CsCr(NH3)6(ClO4)2Cl2 in R-3 / r²SCAN+U+rVV10 / ab-plane effective electron mass: 12 mₑ